Calculations on rocksalt HfN (space group Fm-3m) with r2SCAN+rVV10 yield a crystallographic density D_x of 13.89 g/cc, an energy above the convex hull of competing phases of 38 meV per atom, an atomization energy per atom of 7.71 eV atom⁻¹ and a density of states at the Fermi level of 0.30 per eV per atom. In the lab, it shows a density of 13.8 g/cm³ and a cohesive energy of 7.57 eV per atom (cubic, atomization energy from thermochemical data at 298 K). Calculations on Ir2FeGa (space group Fm-3m) with r²SCAN yield a crystallographic density D_x of 15.47 g/cc, an energy above the convex hull of competing phases of -23 meV per atom, an atomization energy per atom of 5.79 eV atom⁻¹ and a density of states at the Fermi level of 0.52 per eV per atom.